Calculated properties

crystal  case  theory  remark  result
clean W(110)  surface W atom (bonded to H and 10 W, and to N and Zr of the adsorbate; level with the adsorbate-free surface's top heavy atom) beside reacted Zr(NMe2)4 (split into C8H23N4Zr (on W) and H (on W)), areal coverage of 0.88 per square nanometer  r2SCAN ΔSCF on r2SCAN+rVV10 geometries  its lab check passed, but had no case like this; other products may be lower  Fermi-referenced W 4f7/2 XPS binding energy calibrated to a single measured peak 31.27 eV; W 4f7/2 CLS relative to the substrate component -0.12 eV; initial-state term of ΔE<sub>B</sub>(W 4f7/2) relative to the substrate line -0.02 eV; final-state (screening) contribution to the W 4f7/2 binding energy shift from the substrate line -0.10 eV
monoclinic HfO2(010) between W(110) electrodes with 5.6 more O per nm²  W atom (bonded to 3 O at 2.11 to 2.46 Å and 7 W at 2.65 to 3.23 Å; in the electrode's outer plane) in a stack  r2SCAN ΔSCF  atoms' shifts narrowly missed their lab check; one small model of the interface  XPS binding energy of W 4f7/2 with respect to the Fermi level, calibrated to a single experimental line 31.68 eV; W 4f chemical shift from the mean binding energy in the electrode interior 0.58 eV
bare Mo(110)  W atom (in F4W; bonded to 4 F, and to Mo of the surface) of the adsorbed product of the step WF5* → WF4* + F* (earlier: WF6 dissociates at its bond to F), coverage 0.89 per nm²  PBEsol ΔSCF on r2SCAN+rVV10 geometries  its lab check passed, but had no case like this; its calibration, in a metal, may not carry over; the product may have lower forms; less sure for a transition metal in a compound  Fermi-referenced W 4f7/2 XPS binding energy calibrated to a single measured peak 32.83 eV